DFT results

Within AM05, Au2CuAl (space group P4/mmm) is found to have a lowest optical-branch frequency at the BZ center (negative for an imaginary mode) of 31.20 cm^-1.
Within MACE-MPA-0 (machine-learned potential), Hf2GaO (space group R3m) (remark: doubtful: it relaxed to a cell whose proportions differ from the given one's by over 8%) is found to have a lowest optical-branch frequency at the BZ center (negative for an imaginary mode) of 71.63 cm^-1.
Ba$_5$Bi$_2$OSe (space group P4/mmm, no. 123) (lattice parameters set to Ba$_5$Bi$_2$OTe values) was studied in MACE-MPA-0 (machine-learned potential), where its lowest optical-branch frequency at the BZ center (negative for an imaginary mode) equals -76.10 cm^-1.
LiCo2IO6 (space group R3) was studied in DFT (r2SCAN), where its lowest optical-branch frequency at the BZ center (negative for an imaginary mode) equals 196.4 cm^-1.
SrCuH$_3$ (space group Cmc2$_1$, no. 36) (external pressure of 2.5 GPa) was studied in DFT (PBEsol), where its lowest optical-branch frequency at the BZ center (negative for an imaginary mode) equals 107.3 cm^-1.
NiInCu$_2$ (space group I$\bar{4}$m2, no. 119) was studied in HISS, where its lowest optical-branch frequency at the BZ center (negative for an imaginary mode) equals 128.4 cm^-1.
Ba$_4$Pd$_4$Te$_3$Se (space group Imm2, no. 44) (under biaxial strain of +1% in the (010) plane) was studied in DFT (PBEsol), where its lowest optical-branch frequency at the BZ center (negative for an imaginary mode) equals 53.49 cm^-1.
GaInNAs (space group Pmn2$_1$, no. 31) was studied in DFT (PBEsol), where its lowest optical-branch frequency at the BZ center (negative for an imaginary mode) equals 68.41 cm^-1.
Mg$_2$Pb$_3$S$_5$ (space group R$\bar{3}$m, no. 166) (ε_[1$\bar{1}$00] = +2%, uniaxial) was studied in DFT (PBEsol), where its lowest optical-branch frequency at the BZ center (negative for an imaginary mode) equals 38.24 cm^-1.
Ga$_5$As$_4$Sb (space group R3m, no. 160) (external pressure of 3 GPa) was studied in PET-OMAD-S (machine-learned potential), where its lowest optical-branch frequency at the BZ center (negative for an imaginary mode) equals 36.44 cm^-1.
Within hybrid DFT (HSE06), CsSnH (space group Ama2) (+2.25% shear strain between [010] and [100]) is found to have a lowest optical-branch frequency at the BZ center (negative for an imaginary mode) of 31.60 cm^-1.
Ga$_4$AlP$_5$ (space group R3m, no. 160) was studied in DFT (r2SCAN), where its lowest optical-branch frequency at the BZ center (negative for an imaginary mode) equals 60.03 cm^-1, its average lattice thermal conductivity at 300 K equals 58.04 W/m-K, its κ$_L$ perpendicular to c at 300 K equals 65.84 W/m-K and its κ$_l$,avg (300 K, no isotope scattering) equals 60.74 W/m-K.